First-principles data

1. PbTiO₃ (No. 221), lattice fixed to that of PbHfO₃: WC theoretical band gap 1.70 eV
2. Al₄TeSe₂S (No. 156): PBE+D3(BJ) theoretical band gap 0.58 eV